DFT results

HSE gives Ba2CoTeO6 [P-3m1] a computed minimum direct band gap of 3.29 eV. r²SCAN+rVV10 with independent particles and r²SCAN+rVV10's gap, at long wavelengths predicts that BiGeTe3 [P-31m] (gap: own, wavelength: 589, thickness: 500) has a long-wavelength refractive index (IPA) of 4.08 and a long-wavelength birefringence in the independent-particle approximation of 0.176. ensemble Monte Carlo (on r²SCAN's valleys corrected by HSE06) gives rhodium diarsenide [P21/c] a Monte Carlo electron mobility along the field of 26 cm2/V·s, an average electron energy at 100 kV/cm of 0.053 eV, an electron v_avg from x = 0 to 50 nm under an applied field of 100 kV/cm of 0.15 10⁷ cm/s and an electron drift velocity under an applied field of 100 kV/cm of 0.16 10⁷ cm/s. HSE predicts that B6CdHfO18Sr6 [R-3] has a volume per atom of 12.8 A^3/atom. r²SCAN predicts that indium niobate [P2/c] has a total magnetic moment per atom of 0.00 μB/atom. HSE predicts that MgO3V [Cmcm] (remark: without scattering by spins) has a κL along a at 300 K (HSE06, BTE) of 16.67 W/(m·K), a HSE06-BTE κl ∥ b at 300 K of 13.22 W/(m·K), a HSE06 lattice thermal conductivity κ_lat in the c direction at 300 K from the phonon Boltzmann equation of 16.93 W/(m·K), an average isotopically pure lattice thermal conductivity at 300 K (BTE, HSE06) of 15.71 W/(m·K) and a lattice thermal conductivity along the most conductive direction at 300 K from the Boltzmann transport equation with HSE06 of 16.93 W/(m·K). Boltzmann equation in the hybrid HSE06 predicts that huntite-type neodymium aluminum borate has a κC/(κP + κC) at 300 K (phonon BTE, HSE06) of 6.46 %, a ratio of largest to smallest principal lattice thermal conductivity at 300 K from the phonon Boltzmann equation at the HSE06 level of 1.06, a lattice contribution to the thermal conductivity at 300 K, minimized over direction (Boltzmann equation, HSE06 hybrid functional) of 9.01 W/(m·K), an average phonon linewidth as a percentage of frequency at 300 K from a BTE calculation at the HSE06 level of 1.09 % and an average lattice thermal conductivity at 300 K (HSE06) of 9.4 W/(m·K). PET-OMAD, anharmonic (SCPH), on a structure that the potential relaxed and DFT didn't predicts that Ag3PSe4 [Pmn21] (temperature: 300) has a minimum static SCPH frequency in the supercell at 300 K with a machine-learning interatomic potential of 19 cm^-1, a lowest static phonon frequency among unit-cell-doubling modes at 300 K from SCPH using a machine-learning interatomic potential of 19 cm^-1, an anharmonicity measure σ including zero-point motion at 300 K from SCPH with a machine-learned potential of 0.33, a vibrational free energy at 300 K from SCPH with a machine-learned potential of -50.3 meV/atom, a minimum T with no imaginary phonon modes (SCPH + MLIP) of 0.0 K and an anharmonicity score at 300 K for classical nuclei from SCPH with an ML potential of 0.33.